DFT results

O vacancy in a-InGaZnO₄ (quench rate 3 K/ps), structure 8, 168 atoms per cell; HSE06 (relaxed in HSE06) + transition-state theory with r²SCAN prefactors (remark: a learned potential made the glass; not checked against measurements; corrected for the glass's own relaxation); log10 of the defect's diffusivity in cm²/s (at 100 °C, Fermi level at the conduction band minimum, with trapping at charge 0): -23.5; log10 of the defect's diffusivity in cm²/s (at 200 °C, Fermi level at the conduction band minimum, with trapping at charge 0): -18.8; log10 of the defect's diffusivity in cm²/s (at 300 °C, Fermi level at the conduction band minimum, with trapping at charge 0): -15.8; log10 of the defect's diffusivity in cm²/s (at 400 °C, Fermi level at the conduction band minimum, with trapping at charge 0): -13.7
oxygen vacancy in amorphous mixed In–Ga oxide, metal ratio In:Ga = 1:5, structure 5, 180 atoms per cell; HISS + transition-state theory with r²SCAN prefactors (remark: a learned potential made the glass; not checked against measurements); log10 of the defect's diffusivity in cm²/s (charge +2, at 100 °C): -23.4; log10 of the defect's diffusivity in cm²/s (charge +2, at 200 °C): -18.5; log10 of the defect's diffusivity in cm²/s (charge +2, at 300 °C): -15.4; log10 of the defect's diffusivity in cm²/s (charge +2, at 400 °C): -13.3